DFT results

SiO2 on 4H-SiC(0001) and (000-1) (model 3), interstitial H (charge +1; 4.5 Å into the 4H-SiC from the interface at the Si face (0001) of 4H-SiC; nearest its centre are H at 0.0 Å, C at 1.1 Å and Si at 1.8 Å) in a stack
functional: PBEsol on HSE06 geometries
remark: atoms' shifts narrowly missed their lab check; one small model of the interface
defect-induced C 1s core-level binding-energy shift without final-state effects, for an individual atom 1.1 Å from the defect centre: 1.59 eV
defect-induced Si 2p core-level binding-energy shift without final-state effects, for an individual atom 1.8 Å from the defect centre: 1.06 eV
defect-induced Si 2p core-level binding-energy shift without final-state effects, for an individual atom 2.0 Å from the defect centre: 0.78 eV
defect-induced C 1s core-level binding-energy shift without final-state effects, for an individual atom 2.2 Å from the defect centre: 0.57 eV
defect-induced Si 2p core-level binding-energy shift without final-state effects, for an individual atom 2.3 Å from the defect centre: 0.55 eV
defect-induced C 1s core-level binding-energy shift without final-state effects, for an individual atom 2.3 Å from the defect centre: 0.60 eV